TS-4 in the aqueous H₃PO₄ etching of HfO₂, modelled as Hf-O bond cleavage in the Hf(OH)₃-OHf(OH)₃ cluster, no further explicit waters, etchant at 1 mol/L, a path on which the metal first binds the new group; at this point: Hf-O forms by B3LYP-D4/C-PCM → interatomic distance r(Hf-O) for the bond to the departing group 2.092 angstrom, absolute value of the imaginary frequency 75 cm-1, forming Hf–O bond distance 3.030 angstrom, ∠(forming bond, bond to LG) 94 °
β-Si₃N₄(0001) surface terminated with 6.0 NH₂ and 6.0 NH per nm², band of the rock of NH2 bonded to Si (the 3rd highest in wavenumber of 3 such; one mode per cell) at the reacting site after the step N-H* + Hf(NEtMe)4 → N-Hf(NEtMe)3* + HNEtMe, 1.5 nm² cell by rev-vdW-DF2 (remark: such values missed their lab check in r2SCAN+rVV10; the product may have lower forms) → harm. freq. 815 cm-1
tetragonal TiAl₃ [I4/mmm, #139], vacancy-assisted Nb migration, starting from Nb on Al's site and a vacancy of Al, whose lowest pair has Nb moved to Ti's site by r²SCAN (remark: not checked against measurements; the host rearranges differently round the pair and the lone vacancy) → solute–vacancy binding energy (positive = attractive) 0.51 eV
Si dangling bond (backed by two C and one N) with B substituted for the Si, near the interface of nitrided SiO₂ on 4H-SiC(112̄0), 0.7 Å into the 4H-SiC from interface 2 by HSE06 (remark: one site in one model) → net spin moment of the cell at charge +1 1 μ_B, shortest bond length of the B atom, to N, charge state +1 1.351 angstrom, intrinsic atomic orbital charge, B atom, q = +1 0.41 e, max. Hirshfeld spin per atom (C, q = +1) 0.60 μ_B